Calculated properties

Ta5WN3 (space group Cm)
functional: r²SCAN+rVV10
mean density of states in a window of roughly ±0.2 eV centred on E_F: 0.424 states/eV per atom

rhombohedral LaAlO₃ (space group R-3c, no. 167), +3% equibiaxial strain in (11-20), other strain components zero
functional: mBJ
harmonic average of the effective mass of holes over crystal directions: 1.579 mₑ

ScNbAs₂ (space group P-6m2, no. 187), at a pressure of 7.5 GPa
functional: HSE06
calculated bandgap energy: 0.00 eV

YScGa₂O₆ (space group P-3m1, no. 164), (10-10)-plane biaxial strain: +3%
functional: LDA
calculated smallest valence-to-conduction band gap at the same k-point: 2.536 eV